Simulation summary

optB88-vdW//r²SCAN+rVV10 gives the reaction [C5H4N]* + HfI4 → I* + [C5H4N]HfI3* at a full inhibitor layer of pyridine (bound by pyridine → C5H4N* + ½ H2; 4.7 per nm²) on clean Cu(111) surface (1.48 nm² cell) (remark: not checked against measurements; a higher saddle may lie on the way; from a constrained structure, not a true saddle) a ΔETS (vs. separated reactants) of 2.08 eV and an energy barrier with respect to the adsorbed state of 2.85 eV.
r²SCAN-D4//ωB97X-D3(BJ) gives the gas-phase dissociative electron attachment e⁻ + LaCp2 → LaCp⁻ + Cp (remark: not checked against measurements) a thermochemical onset at 0 K of 3.44 eV.
rev-vdW-DF2//r²SCAN+rVV10 gives the reaction SiH4(g) + H* → SiH3* + H2(g) (exchange with a surface group; the molecule's Si atom gives one of its own H atoms to the leaving group, and takes the surface's) at a surface C atom on 4H-SiC(000-1) with hydrogen surface termination (0.98 nm² cell) (remark: not checked against measurements; a higher saddle may lie on the way; an unconfirmed saddle) a ΔE‡ relative to the adsorbed reactants of 2.66 eV, a transition state energy ETS referenced to the non-interacting reactants of 2.48 eV, a reverse activation barrier Ea,r with respect to the adsorbed products of 2.78 eV and an effective activation barrier E_eff (maximum height of any state above any preceding state, desorption included) of 2.66 eV.
r²SCAN+rVV10 on r²SCAN geometries gives aluminum interstitial in amorphous TeO2 (Fermi level at mid-gap) (remark: not checked against measurements; a learned potential made the glass) an energetically favoured charge state of 3 e.
CCSD(T)//ωB97X-D3(BJ) gives the gas-phase dissociative electron attachment e⁻ + HfH(NMe2) → HfH⁻ + NMe2 (remark: not checked against measurements; the spin-orbit correction may lower a closed shell slightly too much) a thermochemical onset at 0 K of 3.86 eV.
harmonic transition-state theory on optB88-vdW//rev-vdW-DF2 predicts that the surface reaction Al(CH3)3Cl(ads) + RhCl2(ads) → Al(CH3)2Cl(ads) + Rh(CH3)Cl2(ads) on Rh(111) (remark: the same calculation in rev-vdW-DF2 missed its lab check on barriers; only an estimate, as no saddle converged; further bonds break past the saddle) has a log10 of the reverse rate coefficient in s⁻¹ per surface site at 300 °C, for unit coverages of the reacting species of 3.1.
rev-vdW-DF2//r²SCAN+rVV10 predicts that the removal of one surface atom as Mo(g) on molybdenum (110) surface, bare before adsorption, with 21.5 × 10¹⁴ H atoms/cm² adsorbed (0.84 nm² cell) (remark: not checked against measurements; an upper bound) has a minimum removal energy over the sites sampled, any ligands coming from the surface of 6.96 eV.
HSE06 ΔSCF on r²SCAN+rVV10 geometries predicts that an Al atom (in AlCl2; bonded to 2 Cl, and to 3 O of the surface) of the adsorbed product of the step O-H* + AlCl3 → O-AlCl2* + HCl on hydroxyl-covered (0001) face of alpha-Al2O3 bearing 15.3 bridged OH groups per square nanometre (coverage 0.73 per nm²) (remark: not checked against measurements; the product may have lower forms) has an Al 2p3/2 BE shift from Al with 3 bonded Cl neighbors in AlCl3 vapor of -4.03 eV.